Relaxed structures from a DFT study of Lu on Hf's site next to Ti on Hf's site in HfO2 (P21/c)

They can include metastable forms, forms that only their symmetry keeps from distorting, and reference structures, such as a clean host or a free molecule. Many lattices were held, and may come from another functional. Learned potentials proposed many of the starting structures, and made any amorphous part.

A supercell with the defect (46 Hf, 1 Lu, 96 O and 1 Ti atoms, charge +1, net moment 2 μB), relaxed in HSE06:
144
Lattice="-4.2489 10.3633 -5.2169 4.2489 10.3633 5.2169 11.0918 -5.1816 -5.2374" pbc="T T T"
Lu 7.735 5.313 -8.998
O 6.175 6.556 -7.885
O 6.601 3.796 -7.711
O 6.644 9.063 -7.735
O 8.479 0.918 -7.092
O 3.355 6.051 -7.038
O 8.609 6.06 -7.009
O 8.485 11.224 -7.034
Hf 5.075 4.968 -6.761
Hf 5.058 10.16 -6.772
Hf 7.278 2.377 -6.317
Hf 2.184 7.548 -6.31
Hf 7.215 7.62 -6.299
O 9.016 8.586 -6.093
O 9.012 -1.685 -6.049
O 3.905 3.457 -6.036
O 8.978 3.565 -6.027
O -1.174 8.625 -5.954
O 3.9 8.653 -6.025
O 10.814 -3.907 -5.399
O 5.737 1.253 -5.351
O 10.849 1.263 -5.378
O 5.715 6.434 -5.324
O 10.883 6.387 -5.347
O 0.613 6.45 -5.335
O 0.644 11.608 -5.338
O 5.735 11.61 -5.345
O 10.949 11.584 -5.325
O 6.208 3.926 -5.111
O 1.084 9.083 -5.062
O 6.221 9.09 -5.13
O 8.061 1.709 -4.458
O 8.042 6.855 -4.489
O 2.927 6.908 -4.421
O -2.15 12.134 -4.407
O 2.939 12.099 -4.425
O 8.049 12.061 -4.444
Hf 9.778 -2.38 -4.152
Hf 9.754 2.814 -4.152
Hf 9.738 7.944 -4.173
Hf 9.741 13.158 -4.161
Hf 4.637 2.813 -4.144
Hf 4.634 7.981 -4.138
Ti -0.328 8.059 -4.129
Hf -0.461 13.172 -4.147
Hf 4.653 13.181 -4.145
Hf 6.864 0.218 -3.708
Hf 11.991 0.22 -3.717
Hf 1.741 5.412 -3.712
Hf 6.854 5.386 -3.696
Hf 11.993 5.4 -3.701
Hf 11.914 10.497 -3.678
Hf 1.786 10.592 -3.702
Hf 6.866 10.575 -3.704
Hf 6.87 15.763 -3.71
O 8.58 -0.877 -3.426
O 3.47 4.318 -3.428
O 8.572 4.293 -3.408
O -1.508 9.238 -3.401
O 3.499 9.515 -3.43
O 8.583 9.457 -3.438
O 3.477 14.686 -3.407
O 8.594 14.684 -3.442
O 10.424 1.349 -2.75
O 0.199 6.6 -2.776
O 5.3 1.338 -2.737
O 5.299 6.517 -2.722
O 10.413 6.524 -2.743
O 0.174 11.663 -2.723
O 5.31 11.7 -2.735
O 10.395 11.67 -2.747
O 5.302 16.881 -2.73
O 5.779 -1.329 -2.485
O 0.644 3.87 -2.502
O 5.779 3.85 -2.503
O 10.892 3.854 -2.528
O 0.782 9.024 -2.506
O 5.788 9.024 -2.512
O 10.903 9.034 -2.515
O 0.675 14.197 -2.49
O 5.789 14.213 -2.51
O 2.486 0.855 -1.791
O 7.615 0.891 -1.836
O 2.486 6.023 -1.816
O 7.621 6.071 -1.831
O 12.719 6.051 -1.83
O 2.497 11.229 -1.807
O 7.611 11.227 -1.831
O 2.491 16.403 -1.751
Hf 4.203 -0.222 -1.517
Hf -0.906 4.99 -1.541
Hf 4.217 4.962 -1.538
Hf 9.328 4.967 -1.541
Hf -0.733 10.055 -1.512
Hf 9.312 10.14 -1.535
Hf 4.23 10.151 -1.535
Hf -0.892 15.321 -1.536
Hf 4.227 15.332 -1.524
Hf 1.322 2.385 -1.073
Hf 6.436 2.384 -1.095
Hf 11.543 2.372 -1.108
Hf 1.36 7.529 -1.098
Hf 6.433 7.555 -1.086
Hf 11.557 7.556 -1.086
Hf 1.338 12.734 -1.077
Hf 6.439 12.742 -1.098
Hf 1.328 17.959 -1.135
O 3.056 3.456 -0.822
O 8.152 3.474 -0.805
O 13.244 3.461 -0.83
O 3.069 8.628 -0.82
O 8.145 8.645 -0.799
O 3.049 13.814 -0.812
O 4.871 6.436 -0.115
O 9.988 6.438 -0.124
O 4.869 11.629 -0.126
O 0.208 19.363 0.033
O 0.239 3.933 0.114
O 5.361 3.932 0.105
O 10.468 3.922 0.094
O 0.262 9.074 0.099
O 5.358 9.117 0.1
O 10.454 9.105 0.102
O 0.201 14.245 0.115
O 5.353 14.295 0.1
O 2.073 6.903 0.796
O 7.173 6.899 0.811
O 12.304 6.905 0.779
O 2.065 12.104 0.818
O 7.182 12.077 0.786
O 2.213 17.261 0.831
Hf 3.793 7.986 1.064
Hf 8.892 7.987 1.082
Hf 3.793 13.171 1.074
Hf 6.006 5.386 1.526
Hf 6.007 10.586 1.518
O 2.635 4.341 1.794
O 2.62 9.499 1.793
O 7.711 9.476 1.828
O 2.606 14.721 1.762
O 4.447 6.52 2.498
O 4.452 11.705 2.478
O 4.932 9.03 2.693
Hf 3.344 10.145 3.678
